First-principles data

Within r2SCAN+rVV10, Tl3Ba2PaS6 [C2/m] is found to have a mean Bader charge (Tl) of 0.58 e, a mean Bader charge (Ba) of 1.48 e, a mean Bader charge (Pa) of 2.32 e and a mean Bader charge (S) of -1.17 e.

Within r2SCAN+rVV10, Rb2MgGaSb2 [Ibam, No. 72] is found to have a mean Bader charge (Rb) of 0.72 e, a mean Bader charge (Mg) of 1.49 e, a mean Bader charge (Ga) of 0.15 e and a mean Bader charge (Sb) of -1.54 e.

Within r2SCAN, Ba2Au5Ga3 [Ibam] is found to have a mean Bader charge (Ba) of 1.36 e, a mean Bader charge (Au) of -0.79 e and a mean Bader charge (Ga) of 0.42 e.

Within r2SCAN+U, Mn2OF3 [Pnma, No. 62] is found to have a mean Bader charge (Mn) of 1.79 e, a mean Bader charge (O) of -1.19 e and a mean Bader charge (F) of -0.80 e.